Calculations on a Fe substitutional on Ga paired with a P substitutional on N in wurtzite GaN (space group P63mc) (charge +1, spin 2, about C3v symmetry, nucleus: Ga with 4 N at 1.92 to 1.98 Å, 2.91 Å from the atom with the most spin, mean of 3 alike) with DD-PBE0 on HSE06 geometries (remark: may be spin-contaminated) yield a ⁶⁹Ga quadrupole coupling constant of 15.8 MHz and a Voronoi atomic spin population ρ of 0.004 electrons.